Q: What does DFT (PBE) give for the cesium silver gallium chloride Cs2AgGaCl6 (#164)?
A: The calculated direct band gap is 2.362 eV.

Q: What does HSE06@PBE give for the cesium selenide Cs2Se5 (#19)?
A: The calculated direct band gap is 1.933 eV.

Q: What does r²SCAN0 give for TiSiO4 (#4)?
A: The calculated direct band gap is 7.027 eV.

Q: What does DFT (PBEsol) give for the scandium gallium nitride Sc3Ga2N5 (#139)?
A: The calculated direct band gap is 0.197 eV.